First-principles data

When a neutral antimony vacancy (VSb) (site 1 of 2) in AsGa3Sb2 (P3m1, No. 156) (24-atom supercell, elemental reference states) is calculated with optB88-vdW (remark: doubtful: it includes the strain energy of another functional's geometry), the defect formation energy is 2.20 eV.

When a (110)-oriented Ge4TiV surface (F222, No. 22) (8.5-Å-thick slab) is calculated with r2SCAN meta-GGA, the mean nearest-neighbor separation is 2.529 angstrom, the height difference between the highest and lowest nuclei in the film is 7.719 angstrom and the minimum nearest-neighbour distance is 2.514 angstrom.

When a gallium atom occupying a cadmium lattice site (GaCd) (next to 4 Se) in Cd3HgS2Se2 (P3m1, No. 156) (1 out of 12) is calculated with revTPSS, the calculated maximum gap around the Fermi energy is 0.308 eV and the calculated energy gap between occupied and unoccupied states is 0.000 eV.

We ran HSE06 hybrid DFT on a 2D form of Ge3HSi (Cl-terminated in place of the outermost H) and found that its IP is 6.23 eV.

We ran DFT (PBE) on neutral oxygen in an interstitial position (O_i) in Al3InN4 (P3m1, No. 156) (supercell of 32 atoms) and found that its displacement d_max of the most displaced host atom is 0.633 angstrom.

When a (11-20)-oriented PbSSeZn surface (P3m1, No. 156) (7.9-Å-thick slab) is calculated with HSE06 hybrid DFT (remark: doubtful: the cells may differ in a second way, such as a distortion that only some of them made, so their differences needn't come from the stated change), the E_vac − E_CBM is 3.59 eV.

When a neutral O vacancy (next to 2 Pd) in Ba2PdO3 (Immm) (30-atom cell, from the pure elements) is calculated with DFT (PBE), the defect formation energy is 2.72 eV.

When a (001)-oriented GeO4Si surface (P2_1, No. 4) (21.1-Å-thick slab) is calculated with DFT (PBEsol), the surface energy σ is 1.58 J m⁻².

We ran DFT (PBEsol) on the (0001) surface of β-Si3N4 (P63/m) (4.4 Å film) and found that its E_vac − E_CBM is 4.63 eV. In experiments on Si3N4 (amorphous), the electron affinity is 2.1 eV.

We ran DFT (PBEsol) on the (010) surface of WNbO4 (Cmmm) (3.5 Å film) and found that its mean nearest-neighbor separation is 1.956 angstrom, its height difference between the highest and lowest nuclei in the film is 2.640 angstrom and its minimum nearest-neighbour distance is 1.910 angstrom.

We ran rev-vdW-DF2 on P substituting for S (next to 3 Ta) in TaWS4 (P-6m2) (1 in 16) and found that its average DOS within approximately ±0.4 eV of the Fermi level is 0.351 states/eV per atom.

We ran DFT (PBEsol) on a phosphorus atom occupying a sulfur lattice site (PS) in Pt2SSe2Te (Cm, No. 8) (1 out of 6) and found that its ΔE_sub is 0.14 eV.

When a neutral sulfur vacancy (VS) (site 2 of 4) in GeS4Sb2 (R3m, No. 160) (supercell of 28 atoms) is calculated with rev-vdW-DF2, the mean outward NN displacement Δr around the defect is -0.095 angstrom and the displacement d_max of the most displaced host atom is 0.106 angstrom.

We ran DFT (PBEsol) on In3Al3P4As2 (Cm) and found that its ΔEf is -0.34 eV/atom.

When GeNiPdSi (Pmn2_1, No. 31) is calculated with PET-OMat-S (machine-learned potential), the volume per atom is 14.4 Å^3/atom.

When a (100)-oriented rutile CrO2 surface (8.9-Å-thick slab) is calculated with vdW-DF-cx, the total magnetic moment per atom is 0.67 μB/atom.